Q: What does transition-state theory on ωB97M-V//r2SCAN+rVV10 give for tricarbonyl(1,3-cyclohexadiene)ruthenium adsorbed on a full inhibitor layer of acetic acid (bound by AcOH + OH* → C2H3O2* + H2O; 0.7 per nm²) on methylated amorphous SiO2 (a model of SiOCH), with 2.8 Si-CH3 and 1.4 OH per nm² (1.45 nm² cell) (remark: not checked against measurements; one patch of a glass that a learned potential made; the slab may have a lower form; with estimated vibrations)?
A: The log10(k_des/s⁻¹) for molecular desorption at 150 °C is 11.9.